Simulation summary

InS (space group P63/mmc, #194) by MS2 (remark: doubtful: it includes the strain energy of another functional's geometry) -> formation energy -0.38 eV/atom; vs experiment: InS (Pnnm): formation enthalpy -138.1 kJ/mol (298.15 K)